First-principles data

* alpha-GaN, Mn_Ga-As_N, charge -1, spin 5/2, about C3v symmetry, nucleus: Ga with 4 N at 1.90 to 1.96 Å, 3.23 Å from the atom with the most spin, mean of 6 alike: DD-PBE0 on HSE06 geometries (remark: the isotropic part lacks core polarization) isotropic ⁶⁹Ga hyperfine coupling a 13.3 MHz, axial ⁶⁹Ga hyperfine coupling b (A∥ = a + 2b) 0.67 MHz
* beta-Ga₂O₃ [C2/m], S_O-C_O, charge +1, spin 1/2, on the O site with 3 Ga at a mean 1.91 Å and the O site with 3 Ga at a mean 1.91 Å, about C1 symmetry, nucleus: Ga with 5 O at 1.92 to 2.02 Å, 2.64 Å from the atom with the most spin: PBEsol on HSE06 geometries (remark: this charge is never the stable one; the isotropic part lacks core polarization) isotropic ⁶⁹Ga hyperfine coupling a 73.9 MHz, axial ⁶⁹Ga hyperfine coupling b (A∥ = a + 2b) 7.77 MHz